compound	symmetry	method	remark	result
hafnium cobalt silicide Hf3Co2Si3	Cmcm, no. 63	DFT-r2SCAN	metallic, and in good metals electrons carry most of the heat	bulk over shear modulus 1.58; longitudinal sound speed 5.66 km/s; transverse sound speed 3.32 km/s; mean sound speed 3.68 km/s; Debye temperature 444 K; minimum lattice thermal conductivity 1.1 W/(m K)
YMgAu4Al2 intermetallic	R-3m, no. 166	DFT-r2SCAN	-	mean Bader basin volume (Y) 15.2 Å³; mean Bader basin volume (Mg) 5.2 Å³; mean Bader basin volume (Au) 27.2 Å³; mean Bader basin volume (Al) 9.3 Å³
potassium indium arsenide K3InAs2	Ibam, no. 72	r2SCAN + spin-orbit coupling	-	valence spin splitting 0.00 meV; valence spin splitting coefficient α 0.00 eV Å; conduction spin splitting 0.00 meV; conduction spin splitting coefficient α 0.00 eV Å
AgTaTeO6	P-31c	DFT-r2SCAN	-	volume 14 Å³ per atom
silicon carbide	P3m1, no. 156	r2SCAN shifted to the HSE06 gap	-	onset of direct absorption at 1 per μm 4.48 eV; computed onset above band gap 1.85 eV; onset of direct absorption at 10 per μm 5.69 eV; direct absorption at 589 nm 0.00 per μm; efficiency of an ideal solar cell 0.5 μm thick by direct absorption 0.0 %
L21 Co2ZrSn	-	DFT-r2SCAN	-	site moments (Co) 1.25 μB; site moments (Zr) -0.18 μB
Sc2GaB2	Cmmm	DFT-r2SCAN	-	resistivity times mean free path along worst axis 25.0 ×10⁻¹⁶ Ω m²
Ba2AcMoO6	P21/c	r2SCAN+U	-	nearest neighbours (Mo–O) 1.93 Å; nearest neighbours (Ac–O) 2.43 Å; nearest neighbours (Ba–O) 2.69 Å
Sc3Zn8	Immm	DFT-r2SCAN	-	volume 17 Å³ per atom
La6IrGe2	P-62m	DFT-r2SCAN	-	unscreened plasma energy of free electrons 2.34 eV; lowest plasmon 11.68 eV; plasmonic quality −ε1/ε2 at 633 nm 0.09; sunlight absorbed by an opaque piece 43 %; daylight through a 10 nm film 29 %; width of hyperbolic range 0.00 eV
Fe2OCl2	Fddd, no. 70	DFT-HSE06	-	computed least direct gap 3.52 eV
GdNiGe2	Cmcm	DFT-r2SCAN	-	mean Bader basin volume (Gd) 17.7 Å³; mean Bader basin volume (Ni) 14.2 Å³; mean Bader basin volume (Ge) 19.7 Å³
barium zinc niobium oxide Ba4ZnNb3O12	Im-3m, no. 229	DFT-r2SCAN	-	electrons per atom (filled shells, Ba 5p) 5.9; band centre from the Fermi level (filled shells, Ba 5p) -13.59 eV; electrons per atom (filled shells, Zn 3d) 9.9; band centre from the Fermi level (filled shells, Zn 3d) -7.00 eV; electrons per atom (filled shells, Nb 4d) 2.7; band centre from the Fermi level (filled shells, Nb 4d) -6.25 eV
Zn3PBr2Cl	Pm, no. 6	r2SCAN+rVV10	-	electrons per atom (filled shells, Cl 3p) 5.7; band centre from the valence band top (filled shells, Cl 3p) -3.59 eV
strontium yttrium magnesium sulfide Sr3Y3MgS8	R-3m, no. 166	r2SCAN+rVV10	-	permittivity at 633 nm (ε1) 3.6; permittivity at 633 nm (ε2) 0.29
Cs3NaAg2As2	Pm	r2SCAN+rVV10	-	electron density of states mass 0.46 m_e; effective density of conduction states at 300 K 7.8e+18 per cm³; distance to the next conduction band 0.37 eV; hole mass 3.7 m_e; hole density of states mass 5.1 m_e; effective density of valence states at 300 K 2.9e+20 per cm³